Formula & Space group & Functional & R at λ = 450 nm [%] & R at λ = 550 nm [%] & R at λ = 633 nm [%] & R at λ = 650 nm [%] \\
\hline
orthorhombic GaZnCaSr & Amm2 & r²SCAN & 52 & 50 & 64 & 64 \\